- orthorhombic Sc3MnC3(001) (Cmcm), 11.7 Å film: BEEF-vdW (remark: doubtful: it includes the strain energy of another functional's geometry) surface formation energy 1.38 J/m^2
- tetragonal Ti2TaNi2Al5(100) (P4/mbm), 12.9 Å film: PET-OMat-S (machine-learned potential) surface formation energy 1.58 J/m^2
- RbSnCl3 (Amm2), (010) surface, 7.6 Å film: PBEsol+D3 (remark: doubtful: it includes the strain energy of another functional's geometry) surface formation energy 0.12 J/m^2
- Ir5Rh4 (I4/mmm), (100) surface, 4.0 Å film: HSE06 (remark: doubtful: it includes the strain energy of another functional's geometry) surface formation energy 2.71 J/m^2
- monoclinic Ag2Al(100) (C2/c), 14.2 Å film: r²SCAN surface formation energy 1.07 J/m^2
- rhombohedral SrCa2Zn2Ga2(11-20) (R-3m), 6.7 Å film: PBEsol surface formation energy 0.91 J/m^2
- cubic PuSb(001) (Fm-3m), 15.3 Å film: PBEsol surface formation energy 0.75 J/m^2
- Ge2STe (P21/m), (110) surface, 13.1 Å film: PBEsol surface formation energy 0.34 J/m^2
- hexagonal PtPd5(11-20) (P-6m2), 4.1 Å film: PBEsol surface formation energy 2.04 J/m^2
- tetragonal Mg5NiZn4(110) (P4/mmm), 6.7 Å film: WC (remark: doubtful: it includes the strain energy of another functional's geometry) surface formation energy 1.16 J/m^2
- orthorhombic Mg4La2PtAg(110) (Amm2), 3.9 Å film: HSE06 (remark: doubtful: it includes the strain energy of another functional's geometry) surface formation energy 0.87 J/m^2
- CaMgY2 (P4/mmm), (110) surface, 5.3 Å film: MACE-MPA-0 (machine-learned potential) surface formation energy 0.66 J/m^2